Simulation summary

TiN(111), with a full layer of F in the places of the next N versus methylated amorphous SiO2 (a model of SiOCH), with 2.8 Si-CH3 and 1.4 OH per nm², initial uptake of tricarbonyl(2,3-dimethylbutadiene)ruthenium with no inhibitor, precursor at 10 Pa by transition-state theory on r2SCAN+rVV10 (no better than guessing on published processes) (remark: this method missed its lab check on sticking probabilities; first steps on ideal surfaces, not a film's selectivity; one patch of a glass that a learned potential made; the slab may have a lower form; this approach missed its lab check on selectivity; uptake on F-covered TiN may be too high; uptake on SiOCH may be too low) → log10 of the uptake rate on F-covered TiN over that on SiOCH (150 °C) -5.7